Calculated properties

formula & system & theory & remark & segregation energy from a substitutional site in bulk Ir (negative if bound) [eV] \\
\hline
silver solute at the Σ7 CSL symmetric tilt boundary (321)[$\bar{1}$11] in fcc iridium & solute swapped for an Ir atom 2.0 Å from the plane of the boundary, one per 0.83 nm² of boundary area & r²SCAN & this method missed its lab check & -0.36 \\